DFT-r2SCAN gives LaIrGaSi (Cmcm) a mean atomic volume of 20.3 Å3/atom.
DFT-r2SCAN gives Li₂MgSiS₄ (I4̄, tetragonal) ((001)-plane biaxial strain: +2%) an electron effective mass m* of 0.49 m₀.